Simulation summary

Compound	Space group	Case	Functional	Remark	Result
Zr2Pd4ZnAl	P-3m1	(10-10) surface, 3.7 Å film	LDA	doubtful: it includes the strain energy of another functional's geometry	surface energy 2.43 J/m²
TaMoSSe3	P3m1	-	LDA	-	density of states within about 0.4 eV of the Fermi level 0.362 states/eV per atom
(100)-oriented Cu3Pt surface	I4/mmm, tetragonal	5.6 Å film	MVS	-	density of states within about 0.2 eV of the Fermi level 0.303 states/eV per atom
Cu3La2Si	P63/mmc, hexagonal	neutral Si monovacancy, 36-atom cell, from the pure elements	PBEsol	-	formation energy 2.81 eV
RhPtPdSn	Pmmm	neutral Rh-on-Sn antisite, 32-atom cell	HSE06	-	density of states within about 0.4 eV of the Fermi level 0.689 states/eV per atom
Zn3CuPt	C2/c, monoclinic	-	vdW-DF2	-	density of states within about 0.4 eV of the Fermi level 0.290 states/eV per atom
IrLa2MgO6	-	(010)-oriented slab, about 8 Å thick	PBEsol	-	work function 4.56 eV
La4CoBi2	I4/mmm	(100) surface, 5.0 Å film	HSE06	-	work function 2.80 eV
Pb2IrLiO6	R3, rhombohedral	-	vdW-DF3-opt1	-	density of states within about 0.4 eV of the Fermi level 0.378 states/eV per atom
NiIr3La2P4	P-4m2, tetragonal	neutral Ir monovacancy (5-fold site), 40-atom cell	OFR2	-	density of states within about 0.4 eV of the Fermi level 0.490 states/eV per atom
Sc2Ga4AlInO12	C2	-	r²SCAN	-	formation energy -2.64 eV per atom
Cr2TiO4	Fddd	-	r²SCAN	-	largest spin moment on one atom 3.093 μB